First-principles data

adsorbate-free Ir(111), surface Ir atom (bonded to 9 Ir, and to C and Co of the adsorbate; 0.1 Å above the adsorbate-free surface's top heavy atom) beside intact adsorbed CoCp2, θ = 0.98 nm⁻²; r2SCAN+rVV10 (remark: partly dissociated, with a bond stretched by over 18%; may be in another magnetic state); shortest bond length Ir-Ir: 2.70 Å; longest bond length Ir-Ir: 2.75 Å; bond length Ir-C (to the adsorbate): 2.48 Å; bond length Ir-Co (to the adsorbate): 2.89 Å